{"formula": "Zr5Pb3Sn", "sg": "P63/mcm", "xc": "r²SCAN", "ħω_p (intraband, unscreened) [eV]": 2.85, "lowest of the three principal unscreened plasma energies [eV]": 2.26, "energy of the lowest-lying plasmon [eV]": 15.71, "solar absorptivity of the opaque material [%]": 48, "light transmittance τ_v of a 10 nm layer [%]": 27, "width of the hyperbolic region [eV]": 0.00}
{"formula": "CsCuInBr6", "sg": "P1", "xc": "HSE06", "largest absolute integrated magnetization in any Cu atomic sphere [μ_B]": 0.56}